DFT results

Crystal, Symmetry, Functional, Bulk modulus B [GPa], expt.
Zn₄Se₃Te, "Amm2, orthorhombic", r2SCAN+D3(BJ), 64, -
wurtzite AlAs, -, revPBE, 64, "AlAs (zincblende, F-43m): bulk modulus = 77 GPa"
SnGe5N8, Pm, SevenNet-l3i5 (machine-learned potential), 141, -
Si₄C₃Sn, "P3m1, trigonal", PET-MAD-S 1.6 (machine-learned potential), 146, -
Co9Pd5, P3m1, MACE-MPA-0 (machine-learned potential), 181, -
Fe₃Pt₆NiAg₂, "C2/m, monoclinic", MACE-MPA-0 (machine-learned potential), 196, -
InGaAl₂O₆, "Cm, monoclinic", MACE-MPA-0 (machine-learned potential), 152, -
SnGe₂SeTe₂, "P3m1, trigonal", PET-OMAD-S (machine-learned potential), 40, -
TiMoNH, "R3m, rhombohedral", PET-OMat-S (machine-learned potential), 247, -
Ga₂AlAs₂Sb, "P3m1, trigonal", GGA-PBE, 57, -
MgSiO₃, "R32, rhombohedral", rigid-ion Morse (force field), 215, "MgSiO3 (perovskite, Pnma): bulk modulus = 247 GPa"
CaCdF₄, "Pmmn, orthorhombic", PET-MAD-S 1.6 (machine-learned potential), 97, -
Pb₉Cd₃Se₄S₂Te₆, "C2/m, monoclinic", PET-OMAD-S (machine-learned potential), 47, -
MnFeNi, P3m1, GGA-PBEsol, 282, -
InAlPAs, "P3m1, trigonal", GGA-PBE, 63, -
Ca₃Ag₃As₂P, "P6̄2m, hexagonal", RPBE, 56, -